{"formula": "Mn2Fe3Zn", "sg": "P4/mmm", "xc": "r2SCAN", "ratio of absorption cross-section to particle volume for a small sphere suspended in water at wavelengths of 400 to 700 nm [μm²/μm³]": 15, "ratio of absorption cross-section to particle volume for a small sphere suspended in water at wavelengths of 700 to 1350 nm [μm²/μm³]": 4.0}
{"formula": "tetragonal CaMg8", "sg": "I4/mmm, #139", "xc": "r2SCAN", "ratio of absorption cross-section to particle volume for a small sphere suspended in water at wavelengths of 400 to 700 nm [μm²/μm³]": 9.1, "ratio of absorption cross-section to particle volume for a small sphere suspended in water at wavelengths of 700 to 1350 nm [μm²/μm³]": 1.6}
{"formula": "Eu2Ir2O7", "sg": "Fd-3m", "xc": "r2SCAN", "ratio of absorption cross-section to particle volume for a small sphere suspended in water at wavelengths of 400 to 700 nm [μm²/μm³]": 1.3, "ratio of absorption cross-section to particle volume for a small sphere suspended in water at wavelengths of 700 to 1350 nm [μm²/μm³]": 25}
{"formula": "FeRh4ZnGa2", "sg": "P4/mmm", "xc": "r2SCAN", "ratio of absorption cross-section to particle volume for a small sphere suspended in water at wavelengths of 400 to 700 nm [μm²/μm³]": 12, "ratio of absorption cross-section to particle volume for a small sphere suspended in water at wavelengths of 700 to 1350 nm [μm²/μm³]": 4.8}
{"formula": "monoclinic Mg8Sc2Y", "sg": "C2/m, #12", "xc": "r2SCAN", "ratio of absorption cross-section to particle volume for a small sphere suspended in water at wavelengths of 400 to 700 nm [μm²/μm³]": 20, "ratio of absorption cross-section to particle volume for a small sphere suspended in water at wavelengths of 700 to 1350 nm [μm²/μm³]": 4.3}
{"formula": "monoclinic In3Ir2Sr2", "sg": "C2/m, #12", "xc": "r2SCAN", "ratio of absorption cross-section to particle volume for a small sphere suspended in water at wavelengths of 400 to 700 nm [μm²/μm³]": 19, "ratio of absorption cross-section to particle volume for a small sphere suspended in water at wavelengths of 700 to 1350 nm [μm²/μm³]": 6.3}
{"formula": "tetragonal FeHf2Ni", "sg": "P4/mmm, #123", "xc": "r2SCAN", "ratio of absorption cross-section to particle volume for a small sphere suspended in water at wavelengths of 400 to 700 nm [μm²/μm³]": 15, "ratio of absorption cross-section to particle volume for a small sphere suspended in water at wavelengths of 700 to 1350 nm [μm²/μm³]": 7.3}
{"formula": "rhombohedral Bi2Sb6Sn3", "sg": "R-3m, #166", "xc": "r2SCAN+rVV10", "ratio of absorption cross-section to particle volume for a small sphere suspended in water at wavelengths of 400 to 700 nm [μm²/μm³]": 6.1, "ratio of absorption cross-section to particle volume for a small sphere suspended in water at wavelengths of 700 to 1350 nm [μm²/μm³]": 1.5}
{"formula": "monoclinic Co2PdZr8", "sg": "C2/m, #12", "xc": "r2SCAN", "ratio of absorption cross-section to particle volume for a small sphere suspended in water at wavelengths of 400 to 700 nm [μm²/μm³]": 13, "ratio of absorption cross-section to particle volume for a small sphere suspended in water at wavelengths of 700 to 1350 nm [μm²/μm³]": 4.1}
{"formula": "monoclinic Rh2Ti2Zn3", "sg": "C2/m, #12", "xc": "r2SCAN", "ratio of absorption cross-section to particle volume for a small sphere suspended in water at wavelengths of 400 to 700 nm [μm²/μm³]": 13, "ratio of absorption cross-section to particle volume for a small sphere suspended in water at wavelengths of 700 to 1350 nm [μm²/μm³]": 4.6}
{"formula": "LaNi6Ge4", "sg": "P-6m2", "xc": "r2SCAN", "ratio of absorption cross-section to particle volume for a small sphere suspended in water at wavelengths of 400 to 700 nm [μm²/μm³]": 16, "ratio of absorption cross-section to particle volume for a small sphere suspended in water at wavelengths of 700 to 1350 nm [μm²/μm³]": 6.0}
{"formula": "tetragonal ScTi2W", "sg": "P4/mmm, #123", "xc": "r2SCAN", "ratio of absorption cross-section to particle volume for a small sphere suspended in water at wavelengths of 400 to 700 nm [μm²/μm³]": 13, "ratio of absorption cross-section to particle volume for a small sphere suspended in water at wavelengths of 700 to 1350 nm [μm²/μm³]": 5.6}
{"formula": "Sr2ScPt4Zn3", "sg": "P-4m2", "xc": "r2SCAN", "ratio of absorption cross-section to particle volume for a small sphere suspended in water at wavelengths of 400 to 700 nm [μm²/μm³]": 22, "ratio of absorption cross-section to particle volume for a small sphere suspended in water at wavelengths of 700 to 1350 nm [μm²/μm³]": 5.4}
{"formula": "Sc2Rh2In3", "sg": "C2/m", "xc": "r2SCAN", "ratio of absorption cross-section to particle volume for a small sphere suspended in water at wavelengths of 400 to 700 nm [μm²/μm³]": 15, "ratio of absorption cross-section to particle volume for a small sphere suspended in water at wavelengths of 700 to 1350 nm [μm²/μm³]": 6.5}
{"formula": "hexagonal HoInZn", "sg": "P63/mmc, #194", "xc": "r2SCAN", "ratio of absorption cross-section to particle volume for a small sphere suspended in water at wavelengths of 400 to 700 nm [μm²/μm³]": 17, "ratio of absorption cross-section to particle volume for a small sphere suspended in water at wavelengths of 700 to 1350 nm [μm²/μm³]": 6.5}
{"formula": "monoclinic Ni3Pt4Ta2", "sg": "C2/m, #12", "xc": "r2SCAN", "ratio of absorption cross-section to particle volume for a small sphere suspended in water at wavelengths of 400 to 700 nm [μm²/μm³]": 8.7, "ratio of absorption cross-section to particle volume for a small sphere suspended in water at wavelengths of 700 to 1350 nm [μm²/μm³]": 4.0}